Computed values

Mo(C6H6)2(a) → Mo(C6H6)(a) + C6H6(a) on hydrogen-precovered molybdenum (110) at 4.6 H nm⁻² (surface cell area 1.75 nm²) was studied in harmonic transition-state theory on RPBE//rev-vdW-DF2 (remark: a lower path, on which other bonds change too, may exist; the path may rise further; only an estimate, as no saddle converged; may be too fast, as any rise to the separated fragments isn't counted), where its log10(kf/s⁻¹) at 200 °C equals 2.8, its log10(kf/s⁻¹) at 300 °C equals 4.4 and its log10(kf/s⁻¹) at 400 °C equals 5.6.

Within harmonic transition-state theory on RPBE//rev-vdW-DF2, the surface reaction MoO2(NH)Cl2(ads) → MoO2(HCl)NCl(ads) on Mo/N-terminated β-Mo2N(001) (remark: no saddle was found on the path) is found to have a log10(kf/s⁻¹) at 200 °C of 1.7, a log10(kf/s⁻¹) at 300 °C of 3.8 and a log10(kf/s⁻¹) at 400 °C of 5.4.

the splitting of surface-bound RhH into adsorbed rhodium and hydrogen atoms on Rh(111) was studied in harmonic transition-state theory on r²SCAN+rVV10//rev-vdW-DF2 (remark: the same calculation in rev-vdW-DF2 missed its lab check on barriers; the slab's lower magnetic state isn't used), where its log10(kf/s⁻¹) at 200 °C equals 10.5, its log10(kf/s⁻¹) at 300 °C equals 10.9, its log10(kf/s⁻¹) at 400 °C equals 11.2 and its log10(k_rev/s⁻¹) at 300 °C, per site at unit coverages equals 11.5.

Within harmonic transition-state theory on rev-vdW-DF2, the reaction CCC* → C2* + C* on Ru(0001) (remark: this method missed its lab check on barriers; only an estimate, as no saddle converged) is found to have a log10(kf/s⁻¹) at 200 °C of -1.1, a log10(kf/s⁻¹) at 300 °C of 1.4, a log10(kf/s⁻¹) at 400 °C of 3.1 and a log10(k_rev/s⁻¹) at 300 °C, per site at unit coverages of -1.0.

the reaction Al(Me-amd)(C2H5)* → Al(Me-amd)* + C2H5* on Al/Rh-terminated RhAl(110) (Me-amd: N,N'-dimethylacetamidinate) was studied in harmonic transition-state theory on RPBE//rev-vdW-DF2, where its log10(kf/s⁻¹) at 200 °C equals 8.2, its log10(kf/s⁻¹) at 300 °C equals 9.2, its log10(kf/s⁻¹) at 400 °C equals 9.9 and its log10(k_rev/s⁻¹) at 300 °C, per site at unit coverages equals 5.0.

the SiO(a) → O(a) + Si(a) dissociation step on the Ir(211) facet was studied in harmonic transition-state theory on rev-vdW-DF2 (remark: this method missed its lab check on barriers; the saddle has no imaginary mode on a rigid slab), where its log10(kf/s⁻¹) at 200 °C equals -0.6, its log10(kf/s⁻¹) at 300 °C equals 1.8, its log10(kf/s⁻¹) at 400 °C equals 3.5, its log10(k_rev/s⁻¹) at 300 °C, per site at unit coverages equals 1.7 and its log10 of the reactive sticking coefficient at 300 °C equals 0.0.